First-principles data

Calculations on LaAcTe (I4/mmm) with linear response in PBEsol yield an electron-phonon coupling λ of 0.80.
Calculations on NaPd₃H₂ (Cmmm) with linear response in PBEsol yield an electron-phonon coupling λ of 0.38.
Calculations on SrNiSb (I4₁md) with linear response in PBEsol yield an electron-phonon coupling λ of 0.26.
Calculations on HfZrCu (Ima2) with linear response in PBEsol yield an electron-phonon coupling λ of 1.51.
With linear response in PBEsol, we obtain for copper(II) sulfide (Cm) an electron-phonon coupling λ of 0.28.
Calculations on titanium aluminum carbide 312 MAX phase with linear response in PBEsol yield an electron-phonon coupling λ of 0.19.
Calculations on CaAu (Cmcm) with linear response in PBEsol yield an electron-phonon coupling λ of 0.30.
Calculations on BaRu₂P₂ (I4/mmm) with linear response in r²SCAN yield an electron-phonon coupling λ of 0.22.